diamond (carbon), substitutional Cr (Cr_C), net charge 0, total spin 1, approximate point group Td by HSE → N↑ − N↓ summed over all C atoms 0.02 electrons, N↑ − N↓ summed over all Cr atoms 1.98 electrons
4H-carborundum, Ti–Si complex (Ti_Si–Si_C), 4H, charge state -1, S = 1/2, C(k) and Si(k) sites, approx. Cs symmetry by PBEsol on HSE06 geometries → N↑ − N↓ summed over all C atoms 0.23 electrons, N↑ − N↓ summed over all Si atoms 0.32 electrons, N↑ − N↓ summed over all Ti atoms 0.44 electrons